Simulation summary

Task: estimate the r2SCAN meta-GGA result for LuPdGe in No. 62.
Answer: net magnetic moment 0.0 μB per atom

Task: estimate the r²SCAN+rVV10 result for Ba2BiAt in No. 166.
Answer: formation energy -1.5 eV per atom

Task: estimate the DFT (PBE) result for NaLaGe2 in No. 63.
Answer: density 4.78 g/cm³, energy above competing phases 120 meV/atom, cohesive energy 3.62 eV/atom and states at Fermi level 0.28 per eV per atom

Task: estimate the HSE06 hybrid DFT result for zinc(II) sulfate in No. 20.
Answer: net magnetic moment 0.0 μB per atom

Task: estimate the HSE06 hybrid DFT result for CsCaBi in No. 194.
Answer: calculated least direct gap 0.59 eV

Task: estimate the DFT (PBE) result for Ti2Ni3Sn2 in R3m.
Answer: net magnetic moment 0.0 μB per atom

Task: estimate the r2SCAN meta-GGA result for Zr2Ge2N5 in No. 164.
Answer: net magnetic moment 0.0 μB per atom

Task: estimate the r2SCAN meta-GGA result for trisodium thioantimonite in No. 160.
Answer: volume 26 Å³ per atom

Task: estimate the r²SCAN+D4 result for (C4H8O2)(Br2)2 in No. 12.
Answer: net magnetic moment 0.0 μB per atom

Task: estimate the r2SCAN meta-GGA result for the (10-10) facet of HfMoSi in No. 189.
Answer: surface energy 2.5 J/m²

Q: What does DFT (PBE) give for Ni2TiSi in No. 225?
A: The volume is 12 Å³ per atom.

Q: What does r²SCAN+rVV10 with independent particles and HSE06's gap give for dimagnesium cobalt pentahydride in No. 107 (gap: HSE06, wavelength: 589, thickness: 500)?
A: The electronic permittivity by independent particles is 6.01.